First-principles data

HISS predicts that a single Si vacancy in the near-interface region of Si₄O₅N₂ on (001)-oriented Si (Si side of interface 2, 3.3 Å in, site bound to 4 Si) (remark: one site in one model; one charge is only metastable; includes a wider rearrangement of the stack; the carrier is trapped on other atoms nearby; its rebonding leaves an atom further out short of a bond; not converged with the cell's size; the same calculation in HSE06 missed its lab check) has a +2/+1 CTL with respect to the VBM of Si of -0.15 eV.
r2SCAN meta-GGA predicts that the Hf–Hf complex (Hf_Si–Hf_Si) in beta-silicon nitride (P6₃/m, No. 176) (charge -2, atom: Hf with 5 N at 1.99 to 2.90 Å, part of the defect) has a ground-state partial charge on hafnium from Bader analysis of 2.13 e.